{"formula": "amorphous InGaZnO4 with a low mass density of 4.75 g cm⁻³", "case": "Zn atom (bonded to 4 O at 1.91 to 2.11 Å), pristine, quenched model 7", "xc": "LAK on r²SCAN geometries", "remark": "such values missed their lab check; a learned potential made the glass", "⁶⁷Zn C_Q [MHz]": 21.5}